{"formula": "ScMg2Pt9", "sg": "P4/mmm", "xc": "DFT (r2SCAN)", "unscreened plasma energy of free electrons [eV]": 5.38, "least unscreened plasma energy over polarisations [eV]": 4.63, "lowest plasmon [eV]": 20.93, "sunlight absorbed by an opaque piece [%]": 35, "daylight through a 10 nm film [%]": 14, "width of hyperbolic range [eV]": 0.00}